DFT results

Compound  System  Theory  Remark  Vertical level above valence band of 4H-SiC (charge 0 to -1) [eV]  Relaxation energy after the vertical transition (charge 0 to -1) [eV]  Vertical level above valence band of 4H-SiC (charge -1 to 0) [eV]  Relaxation energy after the vertical transition (charge -1 to 0) [eV]  Mass-weighted displacement ΔQ between the charge states (0/-1) [amu^½ Å]
carbon dangling bond back-bonded to three silicon atoms near the interface of SiO2 on the polar basal faces of 4H-SiC (model #2)  1.0 Å deep in 4H-SiC, interface 2, C-face (000-1) 4H-SiC/SiO2  HSE06  one site in one model; this method failed its lab check  2.16  0.58  1.00  0.58  1.5